DFT results

ordered Ga0.625Al0.375As0.5Sb0.5 (No. 8), neutral As-on-Sb antisite (As_Sb) (site 3 of 4), 32-atom cell, from the pure elements by LDA (remark: doubtful: it includes the strain energy of another functional's geometry) -> formation energy E_f -0.40 eV
Pt-Cu-Ga compound Pt2CuGa (No. 139), neutral Ga-on-Cu antisite (Ga_Cu), 32-atom cell, from the pure elements by LDA (remark: doubtful: it includes the strain energy of another functional's geometry) -> formation energy E_f -0.56 eV
Ba-Pt-Pd compound Ba3Pt7Pd2 (No. 12), neutral vacant Pt site (Va_Pt) (7-fold site), 36-atom cell, from the pure elements by PBEsol -> formation energy E_f 1.75 eV
InGa5As3Sb3 (No. 6), neutral In-on-As antisite (In_As) (site 3 of 3), 24-atom cell, from the pure elements by PBEsol (remark: doubtful) -> formation energy E_f 1.51 eV